Computed values

Formula & Symmetry & System & Theory & Remark & Result \\
\hline
bare TiN (100) substrate & - & C atom (in C2H5; bonded to 3 H and C) of the adsorbed product of the step GaEt3 → GaEt2* + Et*, at a coverage of 0.86/nm² & r2SCAN ΔSCF on r2SCAN+rVV10 geometries & its lab check passed, but had no case like this; the product may have lower forms & C 1s binding energy (referenced to the Fermi level, calibrated to one measured line) 285.15 eV \\
amorphous multicomponent oxide with In, Ga and Zn cations in a mole ratio of 2:1:1 & - & In atom (bonded to 5 O; 3.21 Å from the defect) at an O vacancy holding one H (charge -1; as H on metal; the missing O was bonded to 1 In, 2 Ga and 1 Zn; nearest metals Ga at 1.6 Å, Ga at 1.6 Å, Zn at 2.1 Å, In at 2.1 Å and In at 3.7 Å) & LAK on r2SCAN geometries & such values missed their lab check, which had only other elements; a learned potential made the glass; it may ionize in a larger cell; metals trap two of the electrons, and in HSE06 such forms are almost never as stable as charge +1 & nuclear quadrupole interaction constant C_Q(¹¹⁵In) -131 MHz \\
ordered Hf$_{0.5}$Zr$_{0.5}$O$_{2}$ & Pc, no. 7 & Fe dopant on a Hf site (FeHf), total magnetic moment 6 μB for q = 0 and 5 μB for q = -1 & DD-r2SCAN & the same atoms are lower as another defect; the spin is unsure; such values missed their lab check & E$_{em}$ for electron capture at q = 0 (vertical, if radiative) 3.67 eV; E$_{abs}$ for electron photoemission to the conduction band from q = -1 (vertical) 6.22 eV \\
MoSi$_{2}$ (molybdenum silicide) & I4/mmm, no. 139 & cleavage along a (001) plane doped with In at Si sites, C11b structure, In sheet of 2.44 nm⁻² or 1 per 4 primitive surface cells, uncharged cell, fracture plane between atomic layers spaced 1.33 Å, Si outermost on each face & r²SCAN & - & unrelaxed separation energy at an opening displacement of 2.2 Å 4.022 J m-2; energy per unit area to pull the two halves far apart without relaxation 4.393 J m-2 \\
a-In-Ga-O (cation ratio In:Ga = 1:1) & - & Ga atom (with a share of the trapped electrons; neighbours O at 1.89, 1.92 and 1.94 Å; nearest metal In at 2.60 Å; 1.66 Å from the defect) at an O vacancy with one H 2.1 Å away (charge -1; as H on metal; the missing O was bonded to 3 Ga; the metals nearest to the vacant site are Ga at 1.7 Å, In at 1.7 Å, Ga at 2.7 Å, Ga at 3.3 Å and Ga at 3.4 Å) & r²SCAN & such values missed their lab check; a learned potential made the glass; metals trap two of the electrons, and in HSE06 such forms are almost never as stable as charge +1; includes a lasting rearrangement of the glass & NQCC C_Q for Ga-71 -25.6 MHz; EFG asymmetry parameter η 0.46 \\
H-terminated Si(100)-(2×1) (one H per dimer atom) & - & C atom (in C5HCuF6O2; bonded to 3 F and C; one of 2 alike) of the adsorbed product of the step Si-H* + Cu(hfac)2 → Si-Cu(hfac)* + Hhfac, at a coverage of 0.85/nm² & HSE06 ΔSCF on r2SCAN+rVV10 geometries & not checked against measurements; the product may have lower forms & carbon 1s core-electron binding energy shift (ΔCEBE) from C bonded to 4 H in gaseous CH$_{4}$ 6.18 eV \\
a-In-Ga-O (cation ratio In:Ga = 3:1) & - & In atom (bonded to 6 O; 3.56 Å from the defect) at interstitial H (charge -1; as a hydroxyl; nearest metals In at 2.4 Å, In at 2.6 Å, In at 2.8 Å, In at 2.8 Å and In at 3.5 Å) & r²SCAN & such values missed their lab check, which had only other elements; a learned potential made the glass; it may ionize in a larger cell; metals trap two of the electrons, and in HSE06 such forms are almost never as stable as charge +1; includes a lasting rearrangement of the glass & nuclear quadrupole interaction constant C_Q(¹¹⁵In) 170 MHz; EFG asymmetry parameter η 0.87 \\
4H-CSi & P6$_{3}$mc, no. 186 & Al–F defect pair ($\mathrm{Al_{Si}}$–$\mathrm{F_{i}}$), at the h site of Si, total magnetic moment 0 μ_B for q = 0 and 1 μ_B for q = -1, metastable configuration for q = 0 & HSE & one charge is never the lowest (negative U); such values missed their lab check & relaxation energy in charge state 0, from the equilibrium geometry of charge state -1 1.96 eV \\
ceria (CeO$_{2}$) & Fm-3m, no. 225 & Au interstitial ($\mathrm{Au_{i}}$), under the most favourable growth conditions for the dopant, Δμ_Au = 0 eV relative to the elemental phase & r2SCAN with HSE06 band edges & a lower state may be missing; the defect may not keep this charge in a larger cell; not checked against measurements & charge-state -1 formation energy (E$_{F}$ at the VB maximum) 9.85 eV \\
amorphous In-Zn oxide (In:Zn = 1:2) & - & Zn atom (bonded to 4 O; 3.56 Å from the defect) at an O vacancy holding one H (charge -1; as H on metal; the missing O was bonded to 2 In and 2 Zn; nearest metals Zn at 1.9 Å, In at 2.1 Å, In at 2.3 Å, Zn at 2.7 Å and Zn at 3.2 Å) & r²SCAN & such values missed their lab check; a learned potential made the glass; it may ionize in a larger cell; metals trap two of the electrons, and in HSE06 such forms are almost never as stable as charge +1 & C_Q(⁶⁷Zn) -14.9 MHz; EFG asymmetry parameter η 0.68 \\
bare wurtzite ZnO(10-10) & - & reaction ZrCl4 → ZrCl3* + Cl* (dissociative adsorption), A$_{cell}$ = 1.34 nm² & r2SCAN+rVV10 & - & TS bond length of the new Zr-O bond 2.01 angstrom; TS bond length of the new Cl-Zn bond 2.22 angstrom; saddle-point distance R(Zr···Cl) of the bond broken in the reaction 3.54 angstrom \\
Al & Fm-3m, no. 225 & Ti randomly substituted for Al, 2.9 defects per 100 lattice sites & LDA on PBEsol geometries & - & g(E$_{F}$), electronic density of states per atom at the Fermi level 0.43 states/(eV atom) \\